Simulation summary

MACE-MPA-0 (machine-learned potential) run on LuScNb2O8 in Cm, #8 finished: enthalpy of formation = -3.22 eV/atom
DFT-PBEsol run on ordered Mg0.5Zn0.5Hf in P4mm, #99 (remark: doubtful) finished: ρ(300 K) = 50.4 uOhm cm
rev-vdW-DF2 run on MgAl2Se4 in P-42m, #111 finished: volume = 25.2 Å³/atom
DFT (r2SCAN) run on LaC in I-43m, #217 finished: volume = 29.5 Å³/atom
DFT (r2SCAN) run on IrPtAl2 in Cmme, #67 finished: total EPC strength λ = 0.500, electron mean free path λ (300 K) = 6.128 nm
DFT-PBEsol run on Mo2Rh3Ni in P-6m2, #187 finished: K_0 = 267 GPa
r2SCAN+rVV10 run on In2AlP2Sb in P-3m1, #164 finished: density of states within about 0.2 eV of the Fermi energy = 0.345 states/eV per atom
DFT (r2SCAN) run on CdIn2TeSSe2 in P1 finished: volume = 30.4 Å³/atom
DFT-PBEsol run on LiScAuGa in F-43m, #216 finished: enthalpy of formation = -0.68 eV/atom
PET-MAD-S 1.6 (machine-learned potential) run on TeSeO6 in R-3, #148, 1/1 SL finished: polycrystalline shear modulus in the Voigt-Reuss-Hill approximation = 130.8 GPa, VRH Young's modulus = 294.9 GPa, highest Γ-point phonon frequency of the simulation cell = 805.7 1/cm, Poisson's ratio (Voigt–Reuss–Hill average) = 0.127, polycrystalline P-wave velocity = 7.129 km/s, S-wave velocity of the polycrystalline material = 4.660 km/s
hybrid DFT (HSE06) run on La2NiCu in Amm2 finished: enthalpy of formation = -0.23 eV/atom
vdW-DF3-opt1 run on Mg5Zn in P-62m, #189 finished: density of states within about 0.2 eV of the Fermi energy = 0.366 states/eV per atom